Computed values

| crystal | space group | theory | −ΔE for reaction with Fe(s) [eV per atom] | weight gain in the first step of iron uptake [%] |
|---|---|---|---|---|
| U<sub>4</sub>SeS | P-6m2 | r2SCAN meta-GGA | 0.00 | 0.0 |
| uranium oxysulphide | P4/nmm | r2SCAN meta-GGA | 0.00 | 0.0 |
| U<sub>2</sub>FeP<sub>2</sub> | P6<sub>3</sub>/mmc | r2SCAN meta-GGA | 0.00 | 0.0 |